Computed values

TaMnPt6 (P4/mmm) / rVV10 / ΔE_f: -0.53 eV per atom
Mo2VS6 (C2/m) / SevenNet-l3i5 (machine-learned potential) (remark: doubtful: it includes the strain energy of another functional's geometry) / ΔE_f: -0.68 eV per atom